First-principles data

| Formula | Symmetry | Theory | Magnetization [T] |
|---|---|---|---|
| KTl₂CrBr₆ | R-3 | r2SCAN+U+rVV10 | 0.11 |